Q: What does r2SCAN give for the (010) surface of Zr2CoGa (space group P21/m) (7.5 Å film)?
A: The surface energy is 1.88 J/m².

Q: What does r2SCAN give for the (110) surface of RhPt2Al3 (space group P4/mmm) (4.1 Å film)?
A: The surface energy is 1.71 J/m².

Task: estimate the r²SCAN+SOC result for the (110) Mg5AgIn4 surface (space group P4/mmm) (4.6 Å thick).
Answer: surface energy 0.66 J/m²

Q: What does r²SCAN+D3(BJ)-ATM give for the (100) B-type lutetium oxide surface (17.9 Å thick)?
A: The surface energy is 1.55 J/m².

Q: What does PET-MAD-S 1.6 (machine-learned potential) give for the (101) surface of Lu2MoO6 (space group I-42m) (3.9 Å film)?
A: The surface energy is 0.65 J/m².

Task: estimate the r²SCAN+D3(BJ) result for the (001) Cu8Sn surface (space group I4/mmm) (7.4 Å thick).
Answer: surface energy 1.86 J/m²

Task: estimate the r2SCAN result for the (110) surface of Sc8Hf2Zr (space group P-1) (8.6 Å film).
Answer: surface energy 1.56 J/m²

Task: estimate the PET-MAD-S 1.6 (machine-learned potential) result for the (100) La2Rh2Pd surface (space group P4/mbm) (11.0 Å thick) (remark: doubtful: the cells may differ in a second way, such as a distortion that only some of them made, so their differences needn't come from the stated change).
Answer: surface energy 1.14 J/m²